First-principles data

- N on O's site in amorphous Ga2O3, mean over sites: DD-PBE0 (remark: a learned potential made the glass; not checked against measurements, and a related check on crystals missed; a single hole may be bound too weakly) (+1/0) thermodynamic transition level below the conduction band edge 2.20 eV, (0/-1) thermodynamic transition level below the conduction band edge 2.05 eV, (+1/0) thermodynamic transition level above the valence band edge 2.65 eV, (0/-1) thermodynamic transition level above the valence band edge 2.81 eV
- indium gallium oxide (amorphous, 3 In per 1 Ga), O atom (bonded to 3 In and 1 Ga at 2.10 to 2.27 Å), melt-quench model no. 1, without defects: HSE06 on r²SCAN geometries (remark: such values missed their lab check; a learned potential made the glass) oxygen-17 quadrupolar coupling C_Q 2.17 MHz
- Cu$_2$O(100) with a bridging OH density of 5.6 nm⁻², as a model of the native oxide on Cu, Hf(NO3)4 adsorbed, 1.43 nm² supercell: transition-state theory on rev-vdW-DF2//r²SCAN+rVV10 (remark: not checked against measurements) activation energy for molecular desorption from the Arrhenius equation at 250 °C 1.31 eV, base-10 logarithm of the rate constant for desorption of the intact molecule in s⁻¹ at 150 °C 4.0, base-10 logarithm of the rate constant for desorption of the intact molecule in s⁻¹ at 250 °C 7.0, base-10 logarithm of the rate constant for desorption of the intact molecule in s⁻¹ at 350 °C 9.0, base-10 logarithm of the rate constant for desorption of the intact molecule in s⁻¹ at 450 °C 10.4
- breakdown of AlH(CH$_3$)$_2$ already adsorbed on Al/Ni-terminated NiAl(110) into AlH(CH$_3$)* and CH$_3$*: optB88-vdW//rev-vdW-DF2 (remark: the same calculation in rev-vdW-DF2 missed its lab check) E$_a$ from the adsorbed reactant 0.43 eV, energy of the activated complex relative to the reactant in the gas phase -1.29 eV
- Ru_4 on clean distorted-cubic TaN(100), no reaction with the surface: GGA-PBEsol (remark: the same calculation in r2SCAN+rVV10 missed its lab check; a soft, vacancy-free slab, unlike the real crystal) energy of the heaped or upright form less the flat-lying form 0.27 eV
- hydroxylated α-Al$_2$O$_3$(0001) slab carrying 15.3 bridging OH groups per square nanometer of surface, O atom (bonded to H and C) of intact adsorbed CF3COOH, 0.73 nm⁻² coverage: PBEsol ΔSCF on r²SCAN+rVV10 geometries (remark: its lab check passed, but had no case like this; partly dissociated, with a bond stretched by over 18%) O 1s core ionization energy (relative to the vacuum level of the surface with no adsorbate, calibrated using one experimental peak) 537.15 eV, O 1s CLS relative to the substrate component 2.81 eV
- an isolated pair of neutral Hg and Bi atoms, lowest electronic state found, head-on collision, by centre-of-mass energy: scalar-relativistic MP2 (remark: not checked against measurements; lacks spin-orbit coupling, which matters here) r$_{min}$ at 1 eV 2.452 Å, r$_{min}$ at 3 eV 2.154 Å, r$_{min}$ at 10 eV 1.877 Å, r$_{min}$ at 30 eV 1.620 Å, r$_{min}$ at 100 eV 1.338 Å
- reaction MoCp(CO)2(NO)* + O* → Mo(cyclo[CCHCHCHCH])(CO)2(NO)* + OH* on Mo(321): harmonic transition-state theory on RPBE//rev-vdW-DF2 base-10 logarithm of the per-site forward rate constant in s⁻¹ at 200 °C and unit coverages -8.0, base-10 logarithm of the per-site forward rate constant in s⁻¹ at 300 °C and unit coverages -4.4, base-10 logarithm of the per-site forward rate constant in s⁻¹ at 400 °C and unit coverages -1.8, log10 of the reverse rate constant in s⁻¹ at 300 °C, per site at unit coverages -2.7